First-principles data

| compound | case | theory | remark | ⁷³Ge A-tensor principal component with the smallest absolute value [MHz] | ⁷³Ge A-tensor principal component (second largest in magnitude) [MHz] | largest-magnitude principal value of the ⁷³Ge hyperfine tensor [MHz] |
|---|---|---|---|---|---|---|
| Ge | substitutional Mn impurity, at the measured lattice, charge -1, spin 2, about Cs symmetry, nucleus: Ge with 3 Ge at 2.43 to 2.44 Å and 1 Mn at 2.46 Å, 2.46 Å from the atom with the most spin | HSE06 hybrid DFT | the isotropic part lacks core polarization | 2.81 | 2.93 | 3.94 |